AlSiCN in P3m1; r2SCAN+rVV10; D_calc: 3.25 g/cm³; formation energy with respect to competing phases: 39 meV/atom; atomization energy per atom: 6.23 eV/atom
Bi17Se4 in R-3m; r2SCAN+D4; D_calc: 9.03 g/cm³; formation energy with respect to competing phases: 32 meV/atom; Fermi-level density of states: 0.19 per eV per atom
Lu2OF4 in Pmc21; r2SCAN; D_calc: 8.51 g/cm³; formation energy with respect to competing phases: 17 meV/atom; atomization energy per atom: 6.43 eV/atom
Be6BCl3F12 in R3m; r2SCAN; D_calc: 2.13 g/cm³; formation energy with respect to competing phases: 16 meV/atom; atomization energy per atom: 5.03 eV/atom